Simulation summary

tetragonal LaAu₂Ga₂ (space group P4/nmm, no. 129), no spin; DFT-r2SCAN; volumetric mass density 10.72 g/cc; cohesion energy 4.05 eV atom⁻¹; density of states at the Fermi level 0.54 per eV per atom
rhombohedral Ba₄CaTc₃O₁₂ (space group R3̄m, no. 166), element: Tc; PBEsol+U+V (U and V by linear response); largest magnetic moment on any atom calculated with PBEsol+U+V 1.61 Bohr magnetons